Hf3Sb (P63/mmc, no. 194) by PET-MAD-S 1.6 (machine-learned potential) (remark: without LO-TO splitting) => highest zone-center phonon 164 cm-1
Al4AsSb3 (Cm, no. 8) by PBEsol (remark: without LO-TO splitting) => highest zone-center phonon 344 cm-1
Zn2NCl (P3m1, no. 156) by PET-OMAD-S+D3(BJ) (machine-learned potential) (remark: without LO-TO splitting) => highest zone-center phonon 606 cm-1
AlVC2 (P63mc) by PBEsol (remark: without LO-TO splitting) => highest zone-center phonon 844 cm-1
V2RuFe (P4/mmm, no. 123) by SevenNet-l3i5 (machine-learned potential) (remark: without LO-TO splitting) => highest zone-center phonon 290 cm-1
Sn2Si3C4Ge (P3m1) by PBE (remark: without LO-TO splitting) => highest zone-center phonon 784 cm-1
In2Al5 (C2/m, no. 12) by PET-OMat-S (machine-learned potential) (remark: without LO-TO splitting) => highest zone-center phonon 330 cm-1
Ag2CuSn (Pm, no. 6) by PBEsol (remark: without LO-TO splitting) => highest zone-center phonon 179 cm-1
Ga3Al3As3Bi2Sb (Cm, no. 8) by PBE (remark: without LO-TO splitting) => highest zone-center phonon 301 cm-1
Mg2HgZnTe4 (R3m) by PBE (remark: without LO-TO splitting) => highest zone-center phonon 268 cm-1
FeNiSi2 (P21, no. 4) by PET-OMat-S (machine-learned potential) (remark: without LO-TO splitting) => highest zone-center phonon 446 cm-1
MnZnS2 (P4/mmm, no. 123) by LDA (remark: without LO-TO splitting) => highest zone-center phonon 287 cm-1
InAl4Sb5 (R3m, no. 160) by PET-OMat-S (machine-learned potential) (remark: without LO-TO splitting) => highest zone-center phonon 314 cm-1
ZrTiSi2 (Pmn21, no. 31) by SevenNet-0 (machine-learned potential) (remark: without LO-TO splitting) => highest zone-center phonon 371 cm-1
Mo3WSi8 (Immm, no. 71) by PBEsol (remark: without LO-TO splitting) => highest zone-center phonon 436 cm-1
CaInAl2As (P3m1) by PET-OMat-S (machine-learned potential) (remark: without LO-TO splitting) => highest zone-center phonon 242 cm-1
GdEuO2 (R3m, no. 160) by MACE-MPA-0 (machine-learned potential) (remark: without LO-TO splitting) => highest zone-center phonon 333 cm-1
CoAuAl3 (P3m1, no. 156) by EAM (force field) (remark: without LO-TO splitting) => highest zone-center phonon 306 cm-1
YScInN3 (P3m1, no. 156) by r2SCAN (remark: without LO-TO splitting) => highest zone-center phonon 604 cm-1
InGaAlSb3 (P3m1, no. 156) by PBE (remark: without LO-TO splitting) => highest zone-center phonon 302 cm-1
OsPtO4 (Cmmm, no. 65) by RPBE (remark: without LO-TO splitting) => highest zone-center phonon 692 cm-1
HfZrS3Se (Cm, no. 8) by PET-OMat-S+D3(BJ) (machine-learned potential) (remark: without LO-TO splitting) => highest zone-center phonon 318 cm-1
In2Ga4Se3S3 (Cm) by PET-OMAD-S+D3(BJ) (machine-learned potential) (remark: without LO-TO splitting) => highest zone-center phonon 332 cm-1
Ti2NbN3 (I4/mmm, no. 139) by PET-OMAD-S (machine-learned potential) (remark: without LO-TO splitting) => highest zone-center phonon 593 cm-1